Calculated properties

Compound  Symmetry  Theory  Remark  Total magnetic moment per atom [μB/atom]
SnPbZn12Nd4Ge4  Pm, monoclinic  r²SCAN  4f moments left out  0.0
CsHTe  I4/m  r²SCAN+rVV10  -  0.0